First-principles data

A freestanding sheet of ReS4V was studied in DFT-LDA, where its ionization potential equals 5.9 eV.